1. gas-phase reaction Ta2I10 → 2 TaI5: ωB97M(2)//PBE0-D3(BJ) (remark: not checked against measurements) ΔH_diss at 298 K 85.5 kJ/mol
2. gas-phase reaction [InCl2(NEtMe)]2 → 2 InCl2(NEtMe): ωB97M(2)//PBE0-D3(BJ) (remark: not checked against measurements) dissociation enthalpy ΔH at 298 K 257.3 kJ/mol
3. the gas-phase reaction [GaCl2(SH)]2 → 2 GaCl2(SH): ωB97M(2)//PBE0-D3(BJ) (remark: not checked against measurements) dissociation enthalpy ΔH at 298 K 122.9 kJ/mol
4. gas-phase reaction [LuMe3]2 → 2 LuMe3: r2SCAN-D4//PBE0-D3(BJ) (remark: not checked against measurements) dissociation enthalpy ΔH at 298 K 227.4 kJ/mol
5. gas-phase reaction [V(iPr)4]2 → 2 V(iPr)4: PBE0-D3(BJ) (remark: not checked against measurements; a ground state's spin is unsure; the dimer is a loose pair) dissociation enthalpy ΔH at 298 K 17.3 kJ/mol, entropy change of the reaction at 298 K and 1 bar 186 J/(mol K)
6. gas-phase reaction [BMe2(SMe)]2 → 2 BMe2(SMe): PBE0-D3(BJ) (remark: not checked against measurements) dissociation enthalpy ΔH at 298 K 50.0 kJ/mol, entropy change of the reaction at 298 K and 1 bar 229 J/(mol K)
7. gas-phase reaction [Ti(NEtMe)4]2 → 2 Ti(NEtMe)4: ωB97M(2)//PBE0-D3(BJ) (remark: not checked against measurements; the dimer is a loose pair) dissociation enthalpy ΔH at 298 K 31.7 kJ/mol
8. gas-phase reaction [La(SiH3)3]2 → 2 La(SiH3)3: ωB97M-V//PBE0-D3(BJ) (remark: not checked against measurements; a species has a lower, rearranged form) dissociation enthalpy ΔH at 298 K 346.1 kJ/mol, Gibbs free energy of reaction at 298 K and 1 bar 252 kJ/mol, Gibbs free energy of reaction at 500 K and 1 bar 192 kJ/mol, Gibbs free energy of reaction at 700 K and 1 bar 135 kJ/mol